Computed values

With HSE06 on r2SCAN geometries, we obtain for an In atom (bonded to 5 O and 1 H; to 5 O without the defect; 1.90 Å from the defect) at interstitial H (charge -1; as H on metal; nearest metals Zn at 1.8 Å, In at 1.9 Å, Zn at 2.7 Å, Ga at 2.7 Å and In at 2.8 Å) in InGaZnO₄ (amorphous, low density, 5.24 g/cm³) (remark: such values missed their lab check, which had only other elements; a learned potential made the glass; usually not the lowest form at this charge; includes a lasting rearrangement of the glass; the sign means little, as η is near 1) a ¹¹⁵In NQCC (C_Q) of 193 MHz. Calculations on an In atom (bonded to 6 O; 3.12 Å from the defect) at interstitial H (charge -1; as a hydroxyl; nearest metals In at 2.7 Å, In at 2.8 Å, In at 2.9 Å, In at 3.0 Å and Zn at 3.1 Å) in amorphous In-Ga-Zn oxide (In:Ga:Zn = 3:1:1) with DFT (r2SCAN) (remark: such values missed their lab check, which had only other elements; a learned potential made the glass; metals trap two of the electrons, and in HSE06 such forms are almost never as stable as charge +1; includes a lasting rearrangement of the glass) yield a ¹¹⁵In NQCC (C_Q) of 199 MHz and an asymmetry parameter η of the electric field gradient tensor of 0.71.